* bare Ru(0001) as against amorphous HfO2 with 6.7 × 10¹⁴ OH/cm², initial uptake of (cyclopentadienyl)tris(dimethylamido)hafnium after the inhibitor iodoethane (100 Pa; a full layer wherever it stays), precursor at 10 Pa: transition-state theory on r²SCAN+rVV10 (no better than guessing on published processes) (remark: this method missed its lab check on sticking probabilities; first steps on ideal surfaces, not a film's selectivity; one patch of a glass that a learned potential made; this approach missed its lab check on selectivity; uptake on HfO2 is rough; uptake on Ru(0001) may be too high) log10 of the uptake rate on Ru(0001) over that on HfO2 (150 °C) -8.0, log10 of the uptake rate on Ru(0001) over that on HfO2 (250 °C) 0.3, log10 of the uptake rate on Ru(0001) over that on HfO2 (350 °C) 0.3